First-principles data

Task: estimate the PBEsol result for a neutral Ge vacancy in Ti3Nb2Ge3 [P63/mcm] (32-atom cell).
Answer: DOS within ~0.4 eV of E_F 0.790 states/eV per atom

Q: What does LDA give for Pd incorporated on the Ti sublattice in beta-AuTi3 [Pm-3n] (sublattice concentration 1/24)?
A: The DOS within ~0.4 eV of E_F is 1.103 states/eV per atom.

Q: What does HSEsol give for Ni3Ta2Zn [P6_3/mmc]?
A: The DOS within ~0.4 eV of E_F is 0.776 states/eV per atom.

Q: What does HSE06 give for Bi incorporated on the Mo sublattice (site 3 of 3) in CrMo7N8 [P3m1] (sublattice concentration 1/14)?
A: The DOS within ~0.4 eV of E_F is 0.222 states/eV per atom, the electron spin polarization in an energy window around E_F is -44.34 %, the net spin magnetization integrated over the cell is 3.752 Bohr magnetons and the maximum site-projected spin moment is 2.368 Bohr magnetons.

Task: estimate the r2SCAN result for CaPt7Si2Sr2 [C2/m].
Answer: DOS within ~0.4 eV of E_F 0.332 states/eV per atom

Q: What does r2SCAN give for Cl incorporated on the B sublattice (9-fold site) in B4Ba2Pd5 [C2/m] (sublattice concentration 1/12)?
A: The DOS within ~0.4 eV of E_F is 0.262 states/eV per atom.

Q: What does r²SCAN+rVV10 give for Ge incorporated on the Al sublattice in ordered W1.5Mo1.5Al [R32] (sublattice concentration 1/8)?
A: The DOS within ~0.4 eV of E_F is 0.407 states/eV per atom.

Q: What does SCAN give for Zr incorporated on the W sublattice (site 1 of 3) in C2N5Nb2W5 [P-6m2] (20% Zr doping)?
A: The DOS within ~0.4 eV of E_F is 0.275 states/eV per atom.

Task: estimate the BEEF-vdW result for Ge incorporated on the As sublattice in AsCuPdSbSr [Cmme] (sublattice concentration 1/6).
Answer: DOS within ~0.4 eV of E_F 0.409 states/eV per atom

Task: estimate the OFR2 result for Ag incorporated on the In sublattice in AuInMg [F-43m] (sublattice concentration 1/16).
Answer: DOS within ~0.4 eV of E_F 0.424 states/eV per atom

Task: estimate the v2-sregTM result for Ta2NbIr [P42/mmc].
Answer: DOS within ~0.4 eV of E_F 0.627 states/eV per atom

Task: estimate the PBEsol result for Ge incorporated on the Bi sublattice in AmBi [R-3m] (sublattice concentration 1/14).
Answer: DOS within ~0.4 eV of E_F 2.222 states/eV per atom, net spin magnetization integrated over the cell 0.000 Bohr magnetons and maximum site-projected spin moment 6.311 Bohr magnetons

Task: estimate the HISS result for In incorporated on the Sc sublattice (site 1 of 3) in N8Sc5Ti3 [R-3m] (10% In doping).
Answer: DOS within ~0.4 eV of E_F 0.190 states/eV per atom

Task: estimate the LDA result for a neutral Se vacancy defect (next to 2 Ga) in ordered In0.5Ga0.375Al0.125Se [P-42m] (32-atom supercell).
Answer: DOS within ~0.4 eV of E_F 0.170 states/eV per atom

Task: estimate the PBEsol result for Se substituting for P in Pa3P4 [I-43d] (1 in 16).
Answer: DOS within ~0.4 eV of E_F 1.331 states/eV per atom

Q: What does vdW-DF2 give for Hg incorporated on the In sublattice (6-fold site) in InSr2 [P31m] (sublattice concentration 1/9)?
A: The DOS within ~0.4 eV of E_F is 0.954 states/eV per atom.